Simulation summary

Within r2SCAN meta-GGA, the complex formed by a C self-interstitial and a S substitutional in diamond (C) (charge state +2) (remark: such values missed their lab check; one k-point can split like atoms by about 0.3 eV) is found to have a C 1s binding energy shift relative to defect-free bulk in the initial-state approximation (single atom 2.2 Å from the defect centre) of 1.79 eV, an initial-state C 1s BE shift vs. pristine bulk (one atom at 2.3 Å from the defect center, lower-valued of 2 distinct environments there) of 1.38 eV, a C 1s BE(defective) − BE(pristine), initial state only, single atom, higher-valued of 2 kinds of site at 2.3 Å from the defect centre of 2.01 eV, a C 1s binding energy shift relative to defect-free bulk in the initial-state approximation (single atom 2.4 Å from the defect centre) of 2.01 eV, an initial-state C 1s BE shift vs. pristine bulk (one atom at 2.5 Å from the defect center, lower-valued of 2 distinct environments there) of 1.60 eV and a C 1s BE(defective) − BE(pristine), initial state only, single atom, higher-valued of 2 kinds of site at 2.5 Å from the defect centre of 1.72 eV.
F on C's site next to Ga on Si's site in 4H-SiC (P63mc) (4H polytype, charge +2, on the Si site with 4 C at 1.89 to 1.90 Å and the C site with 4 Si at 1.89 Å) was studied in r2SCAN meta-GGA (remark: such values missed their lab check), where its initial-state C 1s BE shift vs. pristine bulk (one atom at 3.2 Å from the defect center, lower-valued of 2 distinct environments there) equals 1.00 eV, its C 1s BE(defective) − BE(pristine), initial state only, single atom, higher-valued of 2 kinds of site at 3.2 Å from the defect centre equals 1.12 eV, its C 1s binding energy shift relative to defect-free bulk in the initial-state approximation (single atom 3.3 Å from the defect centre) equals 1.06 eV, its C 1s binding energy shift relative to defect-free bulk in the initial-state approximation (single atom 3.4 Å from the defect centre) equals 1.09 eV, its initial-state Si 2p core-level shift (CLS) in binding energy vs. pristine bulk, mean over 2 atoms 3.6 Å from the defect centre equals 0.46 eV and its initial-state Si 2p core-level shift (CLS) in binding energy vs. pristine bulk, mean over 2 atoms 3.9 Å from the defect centre equals 0.53 eV.